First-principles data

When Li2CoCrS4 [C2/m] is calculated with DFT-r2SCAN, the mean electron mass is 0.82 m_e. When Ba$_{2}$RhNbO$_{6}$ [Fm$\bar{3}$m, No. 225] is calculated with DFT-r2SCAN, the mean electron mass is 0.43 m_e. We ran DFT-r2SCAN on Sr$_{2}$(CN$_{2}$)Br$_{2}$ [C2/m, No. 12] and found that its mean electron mass is 0.44 m_e. We ran r²SCAN+rVV10 on CsTlVS$_{3}$ [P$\bar{1}$, No. 2] and found that its mean electron mass is 3.50 m_e. We ran r²SCAN+U on CaFePuO6 [P-31c] and found that its mean electron mass is 12.00 m_e. We ran DFT-r2SCAN on K$_{2}$HgF$_{5}$ [C2/c, No. 15] and found that its mean electron mass is 24.00 m_e. We ran DFT-r2SCAN on YCrNpO$_{6}$ [P$\bar{3}$1c, No. 163] and found that its mean electron mass is 7.10 m_e. We ran r²SCAN+U on MnInF3 [Ama2] and found that its mean electron mass is 0.60 m_e. We ran r²SCAN+U+rVV10 on Cs$_{3}$CoBr$_{5}$ [I4/mcm, No. 140] and found that its mean electron mass is 17.00 m_e. When C$_{16}$H$_{14}$S$_{4}$ [P2$_{1}$/c, No. 14] is calculated with r²SCAN+rVV10, the mean electron mass is 2.20 m_e. We ran DFT-r2SCAN on TbBi2O4Cl [P4/mmm] and found that its mean electron mass is 0.29 m_e. We ran DFT-r2SCAN on Cu$_{2}$ZnSiTeS$_{3}$ [Cm, No. 8] and found that its mean electron mass is 0.26 m_e. When KPb$_{2}$MoF$_{8}$ [P2/m, No. 10] is calculated with r²SCAN+U, the mean electron mass is 0.95 m_e. We ran DFT-r2SCAN on Cd$_{2}$Pd$_{3}$O$_{8}$ [R$\bar{3}$m, No. 166] and found that its mean electron mass is 1.30 m_e. When Cs$_{2}$KCa$_{2}$Br$_{7}$ [I4/mmm, No. 139] is calculated with r²SCAN+rVV10, the mean electron mass is 0.39 m_e. We ran r²SCAN+U on CaLaFeVO$_{6}$ [Pc, No. 7] and found that its mean electron mass is 3.10 m_e. We ran r²SCAN+rVV10 on C$_{14}$H$_{16}$Cl$_{2}$N$_{2}$O$_{6}$ [P$\bar{1}$, No. 2] and found that its mean electron mass is 30.00 m_e. When Rb$_{6}$Ta$_{4}$S$_{25}$ [C2/c, No. 15] is calculated with r²SCAN+rVV10, the mean electron mass is 1.70 m_e. When Ag$_{3}$VSe$_{2}$S$_{2}$ [Cmm2, No. 35] is calculated with r²SCAN+rVV10, the mean electron mass is 5.50 m_e. We ran r²SCAN+rVV10 on Cs$_{2}$LiScCl$_{6}$ [R$\bar{3}$m, No. 166] and found that its mean electron mass is 7.60 m_e. We ran DFT-r2SCAN on Ca$_{2}$GeS$_{3}$ [Immm, No. 71] and found that its mean electron mass is 0.21 m_e. When Sr$_{3}$(BO$_{3}$)P [P6$_{3}$/mmc, No. 194] is calculated with DFT-r2SCAN, the mean electron mass is 0.38 m_e. We ran r²SCAN+U on FrWF$_{6}$ [C2/c, No. 15] and found that its mean electron mass is 50.00 m_e. We ran r²SCAN+U on Ca2CoIrO6 [P21/c] and found that its mean electron mass is 10.00 m_e.